Computed values

1. BaMgAsH (P3m1), (11-20) surface, 9.0 Å film: DFT (PBEsol) surface energy 0.80 J/m2
2. CaLa2Ir (No. 166), (11-20) face, 4.1 Å thick film: HSE12+SOC (remark: doubtful: it includes the strain energy of another functional's geometry) surface energy 0.81 J/m2
3. RbLiPdF6 (No. 149), (11-20) face, 10.5 Å thick film: hybrid DFT (HSE06) surface energy 0.85 J/m2
4. Pd2In (No. 62), (001) face, 12.4 Å thick film: r2SCAN+rVV10 (remark: doubtful: it includes the strain energy of another functional's geometry) surface energy 1.62 J/m2
5. ZnO (Pnma), (100) surface, 19.8 Å film: DFT (r2SCAN) surface energy 0.90 J/m2
6. LaPd2Ga (R-3m), (11-20) surface, 8.8 Å film: PET-OMat-S (machine-learned potential) surface energy 0.99 J/m2
7. SrV2O6 (No. 12), (010) face, 3.6 Å thick film: HISS+SOC (remark: doubtful: it includes the strain energy of another functional's geometry) surface energy 0.52 J/m2
8. ordered Mg0.4Cd0.6S0.8Te0.2 (No. 160), (11-20) face, 8.3 Å thick film: DFT (PBEsol) surface energy 0.39 J/m2